Computed values

optB88-vdW gives bismuth substituting for germanium in tetragonal GeSc2 in P4/nmm (1 out of 8) (remark: doubtful: it includes the strain energy of another functional's geometry) a substitutional energy of 0.43 eV. DFT (LDA) predicts that indium substituting for silicon in tetragonal SiZr2 in I4/mcm (1 out of 8) has a substitutional energy of 2.16 eV. PET-OMAD-S (machine-learned potential) gives Cd substituting for Al (site 4 of 5) in Ti4CuAl5 in P3m1 (1 in 20) a substitutional energy of 0.72 eV. hybrid DFT (HSE06) predicts that lithium substituting for magnesium in hexagonal Au2MgY in P63/mmc (1 out of 8) has a substitutional energy of 0.29 eV. rVV10 gives bismuth substituting for tellurium (next to 3 Mn and 1 Pd) in rhombohedral MnPdTe2 in R3m (1 out of 14) a substitutional energy of 0.87 eV. DFT (PBEsol) gives Cd substituting for Zn in BaSr2Zn in C2/m (1 in 8) a substitutional energy of -0.31 eV. rVV10 gives iodine substituting for sulfur in orthorhombic BrLuS in Pmmn (1 out of 8) a substitutional energy of 2.36 eV. r2SCAN+rVV10 gives calcium substituting for strontium (site 1 of 2) in tetragonal BaO12Sr3Ti4 in P4/mmm (1 out of 6) a substitutional energy of 0.47 eV. DFT (PBEsol) predicts that palladium substituting for platinum in cubic NaO4Pt3 in Pm-3n (1 out of 12) has a substitutional energy of -0.08 eV. DFT (LDA) gives Sb substituting for Pb (site 1 of 4) in Pb4Sn2Se5Te in P3m1 (1 in 12) (remark: doubtful: it includes the strain energy of another functional's geometry) a substitutional energy of 1.08 eV. r2SCAN+SOC predicts that niobium substituting for molybdenum in triclinic C3MoTi2W in P1 (1 out of 4) (remark: doubtful: it includes the strain energy of another functional's geometry) has a substitutional energy of -0.68 eV. vdW-DF2 predicts that lutetium substituting for barium in tetragonal BaClH5O3 in P4/nmm (1 out of 4) (remark: doubtful: it includes the strain energy of another functional's geometry) has a substitutional energy of 3.85 eV. DFT (r2SCAN) gives calcium substituting for tantalum in L12 Co3Ta (1 out of 8) a substitutional energy of 3.82 eV. DFT (r2SCAN) predicts that arsenic substituting for nitrogen (next to 6 Ta) in trigonal MoN4Ta2W in P3m1 (1 out of 16) has a substitutional energy of 5.27 eV. hybrid DFT (HSE06) gives zinc substituting for silver in monoclinic AgBr2I in C2/m (1 out of 8) a substitutional energy of -0.11 eV. PET-OMat-S (machine-learned potential) predicts that cesium substituting for barium in tetragonal BaCu2O2 in I41/amd (1 out of 6) has a substitutional energy of 2.40 eV. r2SCAN+rVV10 predicts that Br substituting for Se (site 3 of 3) in Mg2Zn4S3Se3 in Pm (1 in 6) (remark: doubtful: it includes the strain energy of another functional's geometry) has a substitutional energy of 1.67 eV. OFR2 gives bismuth substituting for tin in tetragonal Ag3La4Sn in I4/mmm (1 out of 4) (remark: doubtful: it includes the strain energy of another functional's geometry) a substitutional energy of -0.16 eV. r2SCAN+rVV10 predicts that Zn substituting for Ni in Ca4Ni in R-3m (1 in 7) has a substitutional energy of -0.10 eV. hybrid DFT (HSE06) predicts that magnesium substituting for cobalt in C15 Co2Nb in Fd-3m (1 out of 16) (remark: doubtful: it includes the strain energy of another functional's geometry) has a substitutional energy of 0.43 eV. BEEF-vdW predicts that silicon substituting for carbon in hexagonal AuC2Ti4Zn in P-6m2 (1 out of 8) (remark: doubtful: it includes the strain energy of another functional's geometry) has a substitutional energy of 3.08 eV. DFT (r2SCAN) predicts that germanium substituting for cobalt in A15 CoV3 (1 out of 8) has a substitutional energy of -0.46 eV. r2SCAN+D4 predicts that bromine substituting for chlorine (site 2 of 2) in rhombohedral ClRb in R3m (1 out of 14) has a substitutional energy of 0.33 eV. hybrid DFT (HSE06) gives Se substituting for P (site 3 of 3) in Al7N4P3 in Cm (1 in 6) (remark: doubtful: it includes the strain energy of another functional's geometry) a substitutional energy of 0.61 eV. PET-MAD-S 1.6 (machine-learned potential) predicts that scandium substituting for calcium in hexagonal CaCdHP in P63mc (1 out of 8) has a substitutional energy of 0.57 eV. DFT (LDA) gives bismuth substituting for antimony (site 2 of 3) in triclinic GeSb3Se6 in P1 (1 out of 9) (remark: doubtful: it includes the strain energy of another functional's geometry) a substitutional energy of -0.53 eV. optB88-vdW gives sodium substituting for rubidium in tetragonal AuC2Rb in P4/mmm (1 out of 8) (remark: doubtful: it includes the strain energy of another functional's geometry) a substitutional energy of 0.67 eV. hybrid DFT (HSE06) predicts that zinc substituting for indium (10-fold site) in monoclinic Ag4In5 in C2/m (1 out of 15) (remark: doubtful: it includes the strain energy of another functional's geometry) has a substitutional energy of 0.07 eV. TM gives bismuth substituting for molybdenum (next to 6 S) in monoclinic Mo3NbS7Se in Pm (1 out of 6) (remark: doubtful: it includes the strain energy of another functional's geometry) a substitutional energy of 4.98 eV. DFT (r2SCAN) predicts that lead substituting for aluminum (next to 6 Al and 6 Nb) in tetragonal Al5Nb3 in P4/mmm (1 out of 20) has a substitutional energy of 2.19 eV. TM predicts that Hg substituting for Al in SrGaAlS4 in P4/nbm (1 in 4) (remark: doubtful: it includes the strain energy of another functional's geometry) has a substitutional energy of 4.30 eV. DFT (LDA) predicts that copper substituting for iron (next to 6 Ga and 3 U) in trigonal Fe2Ga3PtU3 in P3 (1 out of 6) (remark: doubtful) has a substitutional energy of 0.64 eV.